Computed values

Ca2PtNiN [P4/mmm], platinum-site tin, sublattice concentration 1/6 | PBEsol | density of states within about 0.4 eV of the Fermi level 0.476 states/eV per atom
CaZrIr4Si4 [P4/mmm], silicon-site aluminum (site 2 of 2), sublattice concentration 1/16 | PBEsol | density of states within about 0.4 eV of the Fermi level 0.324 states/eV per atom
LaCuAl3 [Fmm2] | PBEsol | density of states within about 0.4 eV of the Fermi level 0.297 states/eV per atom | shear modulus (Hill average) 57.36 GPa | Young's modulus (Hill average) 141.2 GPa | Poisson's ratio (Hill average) 0.231 | longitudinal speed of sound in a polycrystal 5.784 km/s | transverse speed of sound in a polycrystal 3.419 km/s
Sr3Mg2 [P4/mmm], neutral Sr vacancy (site 1 of 4), 40-atom cell | PBEsol | density of states within about 0.4 eV of the Fermi level 1.038 states/eV per atom